DFT results

When monoclinic NaBaAgSnTe₂S₂ (#5) is calculated with DFT (LDA) (remark: doubtful: it includes the strain energy of another functional's geometry), the E_f is -0.8 eV/atom.

We ran PET-MAD-S 1.6 (machine-learned potential) on tetragonal Cu₃AlS₄ (#121) and found that its E_f is -0.7 eV/atom.

We ran LAK on cubic CuAt (#216) and found that its E_f is -0.4 eV/atom.

We ran optB88-vdW on Zr2V2SnGe (Imma) (remark: doubtful: it includes the strain energy of another functional's geometry) and found that its E_f is -0.4 eV/atom.